Calculated properties

a free-standing (011) film of 5 cation layers cut from monoclinic (P21/c) ZrO2, bare by r²SCAN+rVV10 (remark: not checked against measurements; the k-mesh can miss a band edge) => IE (higher-E_vac face) 6.45 eV, IE (lower-E_vac face) 6.06 eV, E_EA on the high-vacuum-level side of the film 2.47 eV, depth of the conduction band minimum below the lower of the two surface vacuum levels 2.09 eV, calculated bandgap energy (counting any surface states) 3.98 eV
freestanding (0001)-oriented α-Al₂O₃ (corundum structure, R-3c) film 8 cation layers thick, 1 oxygen per 20 Å² of each face exchanged for 2 fluorine apiece, indices for lattice parameters 4.8, 4.8 and 13.0 Å by one-shot HSE06 on r²SCAN+rVV10 orbitals and geometries (remark: not checked against measurements; the k-mesh can miss a band edge) => IP (average of both sides) 11.23 eV, mean electron affinity of the two faces 3.46 eV, calculated bandgap energy (counting any surface states) 7.77 eV
free-standing (100) slab of nonpolar orthorhombic (Pbcn) HfO₂ with 6 cation layers, H₂O adsorbed on both surfaces at 1 per 30 Å² each, indexed to lattice parameters 4.9, 5.7 and 5.2 Å by r²SCAN+rVV10 (remark: the same calculation in HSE06 missed its lab check; sensitive to the arrangement of H; the k-mesh can miss a band edge) => E_vac − E_VBM(bulk) averaged over both surfaces 7.53 eV
Pbcn TiO₂ (110) slab model (α-PbO₂ prototype, 4 cation layers, no substrate), indexing cell: 4.5 × 5.5 × 4.9 Å, adsorbates: none by r²SCAN+rVV10 (remark: the same calculation in HSE06 missed its lab check; the k-mesh can miss a band edge) => E_vac − E_VBM(bulk) averaged over both surfaces 7.50 eV
unsupported (001) nanosheet comprising 6 cationic layers of m-Hf₀.₅Zr₀.₅O₂ (P21/c), interleaved Hf and Zr planes, top and bottom surfaces each with 1 HCl adsorbed per 27 Å² cell by HSE06 on r²SCAN+rVV10 geometries (remark: this method missed its lab check; sensitive to the arrangement of H; the k-mesh can miss a band edge) => ionisation potential from the bulk valence band maximum at the higher-vacuum-level face 8.87 eV, ionisation energy from the bulk band edge (face with the lower vacuum level) 8.18 eV
free-standing (110) film of 12 cation layers cut from zinc blende (F-43m) AlN, indexing cell: 4.4 × 4.4 × 4.4 Å, adsorbates: none by one-shot HSE06 on r²SCAN+rVV10 orbitals and geometries (remark: not checked against measurements; the k-mesh can miss a band edge) => IP (average of both sides) 6.49 eV, mean electron affinity of the two faces 2.46 eV, calculated bandgap energy (counting any surface states) 4.03 eV
substrate-free (-201) film of beta-Ga₂O₃ (C2/m) made up of 6 cationic layers, indices based on a 12.2 × 3.0 × 5.8 Å unit cell, 2×1 supercell, coverage of 2 NH₃ per 45 Å² on each side by one-shot HSE06 on r²SCAN+rVV10 orbitals and geometries (remark: this method missed its lab check; sensitive to the arrangement of H; the k-mesh can miss a band edge) => E_vac − E_VBM(bulk) averaged over both surfaces 5.46 eV
a free-standing (0001) film of 2 cation layers cut from wurtzite (P63mc) GaN, bare, faces named by its polarization as cut by HSE06 on r²SCAN+rVV10 geometries (remark: not checked against measurements; the film left that phase as it relaxed, and what it became depends on the search; the k-mesh can miss a band edge) => ionization potential of the positively poled surface 6.17 eV, IP on the negative side of the polarization 6.17 eV, EA of the positively polarized surface 2.33 eV, electron affinity (negative polarization face) 2.33 eV, calculated bandgap energy (counting any surface states) 3.85 eV